Calculated properties

Ta2B(101)/TiAl3(001) by r2SCAN+rVV10 → W_sep 4.26 J/m², shortest distance across the interface 2.32 angstrom, contact potential difference Φ(Ta2B) − Φ(TiAl3) -0.67 eV
Im-3m W(111) on Pnma Sn2S3(001) by r2SCAN+rVV10 (remark: this method failed a lab check: work of separation) → W_sep 2.46 J/m²
CuBS2(101)/Sc2O3(100) by r2SCAN+rVV10 → W_sep 1.40 J/m², shortest distance across the interface 1.86 angstrom, interface dipole potential 1.38 eV
I4/mcm CuAl2(211) on I41md TaP(103) by r2SCAN+rVV10 → W_sep 2.22 J/m², shortest distance across the interface 2.24 angstrom, contact potential difference Φ(CuAl2) − Φ(TaP) -0.70 eV
YPd3(100)/V3Si(100) by r2SCAN+rVV10 → W_sep 4.36 J/m², shortest distance across the interface 2.31 angstrom, contact potential difference Φ(YPd3) − Φ(V3Si) 1.01 eV
NiAl(110) on ZrO2(111) (baddeleyite structure) by r2SCAN+rVV10 (remark: this method failed a lab check: a work of adhesion's change between two substrates) → W_sep 1.16 J/m², work of adhesion (capped at twice the metal surface energy) 1.16 J/m², wetting angle 115 deg
Ti3Al(0001)/SrTe(100) by r2SCAN+rVV10 (remark: this method failed a lab check: work of separation) → W_sep 1.32 J/m²
P21/c Co2Al9(101) on P6/mmm ScB2(0001) by r2SCAN+rVV10 → W_sep 4.19 J/m², shortest distance across the interface 2.09 angstrom, contact potential difference Φ(Co2Al9) − Φ(ScB2) -1.46 eV
Rh2P(110)/InGaSb2(100) [zincblende (110)] by r2SCAN+rVV10 (remark: this method failed a lab check: work of separation) → W_sep 1.85 J/m²
Bi(0001) in contact with litharge-type SnO(001) by r2SCAN+rVV10 (remark: this method failed a lab check: a work of adhesion's change between two substrates) → W_sep 0.35 J/m², work of adhesion (capped at twice the metal surface energy) 0.35 J/m², wetting angle 84 deg
CdGeAs2(101)/hexagonal Si3N4(11-20) by r2SCAN+rVV10 → W_sep 2.08 J/m², shortest distance across the interface 1.87 angstrom, interface dipole potential -0.79 eV
Sb2Se3(100)/Bi2Al4O9(010) by r2SCAN+rVV10 → W_sep 0.18 J/m², shortest distance across the interface 3.14 angstrom, interface dipole potential 0.28 eV